{"formula": "Co8RhTa3", "sg": "P2/m", "case": "substitutional Ti on the Ta site (TiTa) (next to 10 Co and 2 Rh), 1 in 6", "xc": "HSE06 hybrid DFT", "energy of substitution [eV]": -0.25}